DFT results

When a titanium–vacancy defect pair (Ti_{Mg}–V_{O}) in periclase (MgO) (charge state -1, S = 3/2, approximately C_4v symmetry) is calculated with DD-PBE0 on HSE06 geometries, the net spin on all the Mg atoms is 0.43 electrons, the net spin on all the O atoms is 0.37 electrons and the net spin on all the Ti atoms is 2.20 electrons.